1. beta-stannous selenide, hole transport: r2SCAN + SOC (remark: The undoped crystal's own electrons and holes change the coefficient by 10 μV/K or more up to 10¹⁸ per cm³ at 600 K and up to 10¹⁹ at 900 K, and the second set's often at heavier doping and lower temperature too. Those values hang on the gap, and on giving electrons and holes the same relaxation time. r2SCAN usually makes a gap too narrow. HSE06 gives these bands a gap of 0.45 eV) Seebeck coefficient at 900 K (doping 1e+18 per cm³) 65 μV/K, Seebeck coefficient at 900 K (doping 1e+19 per cm³) 229 μV/K, Seebeck coefficient at 900 K (doping 1e+20 per cm³) 211 μV/K, Seebeck coefficient at 900 K (doping 1e+21 per cm³) 82 μV/K
2. CuHg2BSe4 (I-4), electrons: r2SCAN + SOC (remark: The undoped crystal's own electrons and holes change the coefficient by 10 μV/K or more up to 10¹⁸ per cm³ at 300 K, up to 10¹⁸ at 600 K and up to 10¹⁹ at 900 K, and the second set's often at heavier doping and lower temperature too. Those values hang on the gap, and on giving electrons and holes the same relaxation time. r2SCAN usually makes a gap too narrow) Seebeck coefficient at 900 K (doping 1e+18 per cm³) -94 μV/K, Seebeck coefficient at 900 K (doping 1e+19 per cm³) -118 μV/K, Seebeck coefficient at 900 K (doping 1e+20 per cm³) -136 μV/K
3. rhombohedral Ca4NiO6 (R-3c, rhombohedral), hole transport: r2SCAN+U + SOC (remark: The holes are so heavy that they may hop rather than move in bands, which the calculation assumes) Seebeck coefficient at 900 K (doping 1e+18 per cm³) 893 μV/K, Seebeck coefficient at 900 K (doping 1e+19 per cm³) 697 μV/K, Seebeck coefficient at 900 K (doping 1e+20 per cm³) 499 μV/K, Seebeck coefficient at 900 K (doping 1e+21 per cm³) 301 μV/K
4. Ba2HfO4 (Pbam), holes: HSE06 + SOC Seebeck coefficient at 900 K (doping 1e+18 per cm³) 830 μV/K, Seebeck coefficient at 900 K (doping 1e+19 per cm³) 632 μV/K, Seebeck coefficient at 900 K (doping 1e+20 per cm³) 434 μV/K, Seebeck coefficient at 900 K (doping 1e+21 per cm³) 238 μV/K
5. hexagonal zinc telluride (P63mc, hexagonal), hole transport: HSE06 + SOC Seebeck coefficient at 900 K (doping 1e+18 per cm³) 598 μV/K, Seebeck coefficient at 900 K (doping 1e+19 per cm³) 402 μV/K, Seebeck coefficient at 900 K (doping 1e+20 per cm³) 217 μV/K, Seebeck coefficient at 900 K (doping 1e+21 per cm³) 74 μV/K
6. tetragonal ordered CdTe0.5Se0.5 (P-4m2, tetragonal), hole transport: HSE06 + SOC Seebeck coefficient at 900 K (doping 1e+18 per cm³) 630 μV/K, Seebeck coefficient at 900 K (doping 1e+19 per cm³) 436 μV/K, Seebeck coefficient at 900 K (doping 1e+20 per cm³) 249 μV/K, Seebeck coefficient at 900 K (doping 1e+21 per cm³) 107 μV/K
7. LiC5H3O2N4·2H2O (P1), electrons: r2SCAN + SOC Seebeck coefficient at 900 K (doping 1e+18 per cm³) -741 μV/K, Seebeck coefficient at 900 K (doping 1e+19 per cm³) -543 μV/K, Seebeck coefficient at 900 K (doping 1e+20 per cm³) -345 μV/K, Seebeck coefficient at 900 K (doping 1e+21 per cm³) -149 μV/K
8. tetragonal Cu2GaAlSe4 (I-4, tetragonal), hole transport: HSE06 + SOC Seebeck coefficient at 900 K (doping 1e+18 per cm³) 707 μV/K, Seebeck coefficient at 900 K (doping 1e+19 per cm³) 509 μV/K, Seebeck coefficient at 900 K (doping 1e+20 per cm³) 318 μV/K, Seebeck coefficient at 900 K (doping 1e+21 per cm³) 156 μV/K
9. orthorhombic SrNb2O4 (Pbcm, orthorhombic), n-type carriers: r2SCAN + SOC Seebeck coefficient at 900 K (doping 1e+18 per cm³) -724 μV/K, Seebeck coefficient at 900 K (doping 1e+19 per cm³) -530 μV/K, Seebeck coefficient at 900 K (doping 1e+20 per cm³) -331 μV/K, Seebeck coefficient at 900 K (doping 1e+21 per cm³) -135 μV/K
10. monoclinic ZrSe2S (P21/m, monoclinic), n-type carriers: HSE06 + SOC Seebeck coefficient at 900 K (doping 1e+18 per cm³) -662 μV/K, Seebeck coefficient at 900 K (doping 1e+19 per cm³) -469 μV/K, Seebeck coefficient at 900 K (doping 1e+20 per cm³) -276 μV/K, Seebeck coefficient at 900 K (doping 1e+21 per cm³) -119 μV/K
11. monoclinic Ba5SrO6 (C2/m, monoclinic), n-type carriers: r2SCAN + SOC Seebeck coefficient at 900 K (doping 1e+18 per cm³) -657 μV/K, Seebeck coefficient at 900 K (doping 1e+19 per cm³) -459 μV/K, Seebeck coefficient at 900 K (doping 1e+20 per cm³) -264 μV/K, Seebeck coefficient at 900 K (doping 1e+21 per cm³) -93 μV/K
12. tetragonal Hf2Pt2GaSb (I-42d, tetragonal), n-type carriers: r2SCAN + SOC (remark: The undoped crystal's own electrons and holes change the coefficient by 10 μV/K or more up to 10¹⁸ per cm³ at 900 K, and the second set's often at heavier doping and lower temperature too. Those values hang on the gap, and on giving electrons and holes the same relaxation time. HSE06 gives these bands a gap of 1.20 eV) Seebeck coefficient at 900 K (doping 1e+18 per cm³) -510 μV/K, Seebeck coefficient at 900 K (doping 1e+19 per cm³) -518 μV/K, Seebeck coefficient at 900 K (doping 1e+20 per cm³) -326 μV/K, Seebeck coefficient at 900 K (doping 1e+21 per cm³) -148 μV/K